{"formula": "zinc-blende InAs", "case": "Zn_In center", "xc": "DD-RSH-CAM", "remark": "this method missed its lab check", "max. stable charge state q [e]": 0.00, "lowest stable charge state [e]": -1}
{"formula": "BF3 adsorbed on fluorinated monoclinic HfO2(-111), with 18.3 F per nm²", "case": "coverage 0.76 per nm², intact", "xc": "r2SCAN+rVV10", "remark": "not checked against measurements; the surface is metastable, as it has a lower form; a bond of the surface opens", "ΔE_ads (negative means binding) [eV]": -0.67}
{"formula": "an isolated pair of neutral Be and Se atoms", "case": "lowest electronic state found, classical scattering by the repulsive part of the potential, by centre-of-mass energy", "xc": "scalar-relativistic Hartree-Fock", "remark": "not checked against measurements", "transport cross-section σtr at E = 100 eV [Å²]": 2.08, "transport cross-section σtr at E = 300 eV [Å²]": 1.06, "transport cross-section σtr at E = 1000 eV [Å²]": 0.459, "transport cross-section σtr at E = 3000 eV [Å²]": 0.175}
{"formula": "α-cristobalite SiO2(101) with 4.9 single silanols per nm²", "case": "band of the torsion of CH3 bonded to N (3 modes per cell) at the reacting site after the step O-H* + HfCp(NMe2)3 → O-Hf(C5H5)(NMe2)2* + HNMe2, 1.6 nm² cell", "xc": "rev-vdW-DF2", "remark": "not checked against measurements; the product may have lower forms; less sure, as it couples to atoms that were held", "out-of-plane IR intensity per cell [km/mol]": 8.6}
{"formula": "InGaZnO4 (amorphous, low density, 5.24 g/cm³)", "case": "O atom (bonded to 1 In and 2 Ga; 3.10 Å from the defect) at interstitial H (charge -1; as H on metal; nearest metals In at 1.7 Å, Ga at 3.1 Å, Ga at 3.5 Å, Zn at 3.7 Å and Ga at 3.7 Å)", "xc": "r2SCAN", "remark": "such values missed their lab check; a learned potential made the glass; usually not the lowest form at this charge", "electric quadrupole coupling constant C_Q of the O-17 nucleus [MHz]": 6.57, "quadrupolar asymmetry": 0.63}
{"formula": "B at the Σ = 9 (114)[1-10] symmetric tilt grain boundary in bcc W", "case": "interstitial solute, 2.35×10¹⁴ atoms/cm²", "xc": "r2SCAN", "d_min(B-W) [angstrom]": 2.26, "Bader charge qB of the B impurity [e]": -1.20, "change in grain boundary normal expansion with respect to the clean boundary [angstrom]": 0.08}
{"formula": "Ru(CO)5(g) + 5 N2O(g) → Ru(s) + 5 CO2(g) + 5 N2(g)", "xc": "optB88-vdW//rev-vdW-DF2", "remark": "this method missed its lab check, putting depositions too far uphill", "ΔE_rxn (electronic) [eV]": -14.21, "thermodynamic driving force as ΔG of reaction at 200 °C, each gas at 1 bar [eV]": -16.71, "thermodynamic driving force as ΔG of reaction at 300 °C, each gas at 1 bar [eV]": -17.19, "thermodynamic driving force as ΔG of reaction at 400 °C, each gas at 1 bar [eV]": -17.68}
{"formula": "gas-phase dissociative ionization e⁻ + NMe2 → MeN=CH2⁺ + H + 2 e⁻", "case": "parent molecule: dimethylaminyl radical", "xc": "B2GP-PLYP-D3(BJ)//ωB97X-D3(BJ)", "remark": "not checked against measurements", "thermodynamic threshold energy at 0 K [eV]": 10.39}
{"formula": "gaseous BH2(OEt)", "case": "name: ethoxyborane", "xc": "PBE0-D3(BJ)//ωB97X-D3(BJ)", "remark": "not checked against measurements", "vertical ionisation energy (VIE) [eV]": 10.90, "adiabatic ionization energy (AIE) [eV]": 9.89}
{"formula": "4H-SiC", "sg": "P63mc", "case": "interstitial Co, 4H polytype, charge +1, spin 1, about C3v symmetry, nucleus: C with 4 Si at 1.88 to 1.90 Å, 5.01 Å from the atom with the most spin, mean of 6 alike", "xc": "r2SCAN on HSE06 geometries", "remark": "in a test radical the isotropic part was over 25% off the all-electron value", "carbon-13 contact hyperfine coupling [MHz]": 1.83, "b(¹³C) (where A∥ = a + 2b) [MHz]": 0.22}
{"formula": "amorphous Al2O3 surface with an OH density of 7.2 nm⁻²", "case": "reaction O-H* + RuCp2 → O-Ru(C5H5)* + CpH (RuCp2 = bis(cyclopentadienyl)ruthenium), 1.11 nm² supercell, gas pressure 10 Pa", "xc": "transition-state theory on rev-vdW-DF2//r2SCAN+rVV10", "remark": "this method missed its lab check on sticking probabilities; one patch of a glass that a learned potential made; the slab has a lower form", "activation energy for reaction out of the adsorbed state from the Arrhenius equation at 250 °C [eV]": 1.97, "log10(k/s⁻¹) from the adsorbed state at 250 °C": -7.2, "log10(k_rev/s⁻¹) at 250 °C": 7.8, "log10 of the reactive uptake coefficient at 250 °C": -17.2}
{"formula": "non-crystalline In–Ga–Zn oxide with [In]:[Ga]:[Zn] = 2:1:1", "case": "O atom (bonded to 4 In; 2.72 Å from the defect) at interstitial H (charge -1; as H on metal; nearest metals Zn at 1.6 Å, In at 2.0 Å, In at 2.4 Å, Zn at 2.8 Å and Ga at 3.7 Å)", "xc": "r2SCAN", "remark": "such values missed their lab check; a learned potential made the glass; usually not the lowest form at this charge; includes a lasting rearrangement of the glass", "electric quadrupole coupling constant C_Q of the O-17 nucleus [MHz]": 1.70, "quadrupolar asymmetry": 0.21}
{"formula": "H/Si(110)", "case": "reaction GeCl4(g) + H* → GeCl3* + HCl(g) (exchange with a surface group; the two bonds swap partners) at a surface Si atom, calculated in a cell of 1.25 square nanometers", "xc": "HSE06-D3(BJ)//r2SCAN+rVV10", "remark": "its k-points omit Γ, so the gap may be too wide", "calculated thin-slab Eg including surface states prior to reaction [eV]": 2.51, "slab HOMO energy vs. vacuum before reaction [eV]": -5.53, "position of the initial slab's lowest empty electronic state relative to E_vac [eV]": -3.02, "calculated gap between the highest occupied and lowest unoccupied levels of the thin slab at the transition state (surface states included) [eV]": 1.61, "calculated gap between the highest occupied and lowest unoccupied levels of the reacted thin slab (surface states included, any gaseous product removed) [eV]": 2.50, "highest occupied level of the slab relative to the vacuum level after the reaction and removal of any gaseous product [eV]": -6.25}
{"formula": "a-InZnO (In:Zn = 2:1)", "case": "O atom (bonded to 4 In at 2.13 to 2.26 Å), defect-free, melt-quenched sample 1", "xc": "r2SCAN with semicore states", "remark": "such values missed their lab check; a learned potential made the glass", "electric quadrupole coupling constant C_Q of the O-17 nucleus [MHz]": 1.24}
{"formula": "gaseous InCl2(NHtBu)⁺", "case": "doublet, cation of: (tert-butylamido)dichloroindium", "xc": "ωB97X-D3(BJ)", "remark": "the ion is at best metastable", "Hirshfeld charge on In [e]": 0.75, "Hirshfeld atomic charge of each Cl [e]": -0.14, "Hirshfeld charge on the tert-butylamido ligand [e]": 0.53, "Hirshfeld spin population on the In atom": 0.02, "per-atom Cl Hirshfeld spin population": 0.00, "Hirshfeld spin population on the tert-butylamido ligand": 0.97}
{"formula": "gas-phase dissociative ionization e⁻ + SiMe(SiH3) → SiMe + SiH3⁺ + 2 e⁻", "xc": "ωB97M-V//ωB97X-D3(BJ)", "remark": "not checked against measurements", "thermodynamic threshold energy at 0 K [eV]": 10.60}